DFT results

| formula | system | method | remark | core-hole screening contribution to the Zn 2p3/2 BE shift relative to the substrate signal [eV] |
|---|---|---|---|---|
| hydroxylated wurtzite ZnO(0001) (5.6 bridging OH/nm²) | surface Zn atom (bonded to 3 O, and to N of the adsorbate; 0.7 Å below the adsorbate-free surface's top heavy atom) beside the adsorbed product of the step O-H* + Zr(NMe2)4 → O-Zr(NMe2)3* + HNMe2, areal coverage of 0.92 per square nanometer | r²SCAN ΔSCF on r²SCAN+rVV10 geometries | its lab check passed, but had no case like this; the slab has an unscreened polarization field; the product may have lower forms | 0.30 |